Computed values

1. MoMn2 in Fd-3m: r2SCAN electrons per atom (filled shells, Mo 4d) 5.4, band centre from the Fermi level (filled shells, Mo 4d) -2.11 eV, electrons per atom (filled shells, Mn 3d) 5.7, band centre from the Fermi level (filled shells, Mn 3d) -2.92 eV
2. C12H11IN2O in P-1: r2SCAN+rVV10 electrons per atom (filled shells, N 2p) 3.6, band centre from the valence band top (filled shells, N 2p) -4.80 eV, electrons per atom (filled shells, I 5p) 5.0, band centre from the valence band top (filled shells, I 5p) -1.57 eV
3. Cu10Te4S13 in Cm: r2SCAN electrons per atom (filled shells, Cu 3d) 9.7, band centre from the valence band top (filled shells, Cu 3d) -2.12 eV, electrons per atom (filled shells, Te 5s) 1.8, band centre from the valence band top (filled shells, Te 5s) -12.53 eV, electrons per atom (filled shells, Te 5p) 3.3, electrons per atom (filled shells, S 3p) 4.7
4. Sc4MgAgIn2 in R-3m: r2SCAN electrons per atom (filled shells, In 5p) 3.1, band centre from the Fermi level (filled shells, In 5p) -2.27 eV
5. LiBiNiF6 in P42nm: r2SCAN+U electrons per atom (filled shells, F 2p) 5.7, band centre from the valence band top (filled shells, F 2p) -3.14 eV
6. Dy3Rh4Ge13 in Pm-3n: r2SCAN electrons per atom (filled shells, Ge 4p) 2.6, band centre from the Fermi level (filled shells, Ge 4p) -3.58 eV
7. KPrF4 in Pnma: r2SCAN electrons per atom (filled shells, K 3p) 6.0, band centre from the valence band top (filled shells, K 3p) -9.15 eV, electrons per atom (filled shells, Pr 5d) 1.0, band centre from the valence band top (filled shells, Pr 5d) -2.02 eV, electrons per atom (filled shells, F 2p) 5.6, band centre from the valence band top (filled shells, F 2p) -1.11 eV
8. Sr3Cu2O5 in Immm: r2SCAN electrons per atom (filled shells, Cu 3d) 9.3, band centre from the valence band top (filled shells, Cu 3d) -2.80 eV, electrons per atom (filled shells, O 2p) 5.3, band centre from the valence band top (filled shells, O 2p) -2.54 eV
9. GaNb3(PO4)6 in R3: r2SCAN electrons per atom (filled shells, Ga 4s) 0.5, band centre from the valence band top (filled shells, Ga 4s) -7.69 eV, electrons per atom (filled shells, Ga 4p) 0.8, band centre from the valence band top (filled shells, Ga 4p) -5.19 eV, electrons per atom (filled shells, Nb 4d) 2.5, band centre from the valence band top (filled shells, Nb 4d) -4.61 eV
10. Ag2NiPdF6 in P-1: r2SCAN+U electrons per atom (filled shells, F 2p) 5.7, band centre from the valence band top (filled shells, F 2p) -4.55 eV
11. CaScMg4 in C2/m: r2SCAN electrons per atom (filled shells, Sc 3d) 2.1, band centre from the Fermi level (filled shells, Sc 3d) -0.89 eV
12. Sr6RhAg2 in P21/c: r2SCAN electrons per atom (filled shells, Rh 4d) 9.2, band centre from the Fermi level (filled shells, Rh 4d) -1.83 eV, electrons per atom (filled shells, Ag 4d) 9.9, band centre from the Fermi level (filled shells, Ag 4d) -4.92 eV
13. LaIrPF in P4/nmm: r2SCAN electrons per atom (filled shells, La 5d) 1.6, band centre from the Fermi level (filled shells, La 5d) -3.74 eV, electrons per atom (filled shells, La 4f) 0.2, band centre from the Fermi level (filled shells, La 4f) -2.70 eV, electrons per atom (filled shells, Ir 5d) 7.7, band centre from the Fermi level (filled shells, Ir 5d) -4.13 eV
14. KCaVCl6 in P-31c: r2SCAN+U+rVV10 electrons per atom (filled shells, K 3p) 6.0, band centre from the valence band top (filled shells, K 3p) -11.84 eV, electrons per atom (filled shells, V 3d) 3.3, band centre from the valence band top (filled shells, V 3d) -1.81 eV, electrons per atom (filled shells, Cl 3p) 5.6, band centre from the valence band top (filled shells, Cl 3p) -2.19 eV
15. Sc4Mg3Pd in P4/mmm: r2SCAN electrons per atom (filled shells, Sc 3d) 2.0, band centre from the Fermi level (filled shells, Sc 3d) -1.17 eV, electrons per atom (filled shells, Pd 4d) 9.3, band centre from the Fermi level (filled shells, Pd 4d) -3.58 eV
16. LaNi2SnGe in P4/nmm: r2SCAN electrons per atom (filled shells, La 5d) 2.2, band centre from the Fermi level (filled shells, La 5d) -2.64 eV, electrons per atom (filled shells, La 4f) 0.2, band centre from the Fermi level (filled shells, La 4f) -1.78 eV, electrons per atom (filled shells, Ni 3d) 8.9, band centre from the Fermi level (filled shells, Ni 3d) -1.83 eV
17. La2Rh2AsPO2 in P4mm: r2SCAN electrons per atom (filled shells, As 4s) 1.6, band centre from the Fermi level (filled shells, As 4s) -12.16 eV, electrons per atom (filled shells, As 4p) 3.5, band centre from the Fermi level (filled shells, As 4p) -4.23 eV, electrons per atom (filled shells, P 3p) 3.5, band centre from the Fermi level (filled shells, P 3p) -4.62 eV
18. Al2Te2O7 in C2/c: r2SCAN electrons per atom (filled shells, O 2p) 5.1, band centre from the valence band top (filled shells, O 2p) -3.17 eV
19. Y2CoPt3Ga4 in P-4m2: r2SCAN electrons per atom (filled shells, Y 4d) 1.9, band centre from the Fermi level (filled shells, Y 4d) -2.71 eV, electrons per atom (filled shells, Co 3d) 7.8, band centre from the Fermi level (filled shells, Co 3d) -1.73 eV, electrons per atom (filled shells, Pt 5d) 9.0, band centre from the Fermi level (filled shells, Pt 5d) -3.83 eV
20. K2LaUS4 in P2/m: r2SCAN+rVV10 electrons per atom (filled shells, K 3p) 6.0, band centre from the valence band top (filled shells, K 3p) -15.08 eV, electrons per atom (filled shells, La 5d) 1.7, electrons per atom (filled shells, La 4f) 0.2, band centre from the valence band top (filled shells, La 4f) -3.20 eV, electrons per atom (filled shells, U 6d) 2.0
21. Na2Cr2SiS6 in C2/m: r2SCAN electrons per atom (filled shells, Cr 3d) 4.7, band centre from the valence band top (filled shells, Cr 3d) -1.80 eV, electrons per atom (filled shells, Si 3p) 2.2, electrons per atom (filled shells, S 3p) 4.8, band centre from the valence band top (filled shells, S 3p) -2.58 eV
22. Tl2AgRuCl6 in C2/m: r2SCAN+rVV10 electrons per atom (filled shells, Tl 6s) 2.0, band centre from the valence band top (filled shells, Tl 6s) -4.20 eV, electrons per atom (filled shells, Tl 6p) 0.7, electrons per atom (filled shells, Ag 4d) 9.9, band centre from the valence band top (filled shells, Ag 4d) -2.67 eV, electrons per atom (filled shells, Ru 4d) 6.6
23. ScHf2Zr5 in I4/mmm: r2SCAN electrons per atom (filled shells, Sc 3d) 1.8, band centre from the Fermi level (filled shells, Sc 3d) -1.23 eV, electrons per atom (filled shells, Hf 5d) 3.0, band centre from the Fermi level (filled shells, Hf 5d) -1.36 eV, electrons per atom (filled shells, Zr 4d) 3.1, band centre from the Fermi level (filled shells, Zr 4d) -1.36 eV
24. La2Rh3 in Fdd2: r2SCAN electrons per atom (filled shells, La 5d) 2.1, band centre from the Fermi level (filled shells, La 5d) -2.35 eV, electrons per atom (filled shells, La 4f) 0.2, band centre from the Fermi level (filled shells, La 4f) -1.81 eV, electrons per atom (filled shells, Rh 4d) 8.3, band centre from the Fermi level (filled shells, Rh 4d) -2.31 eV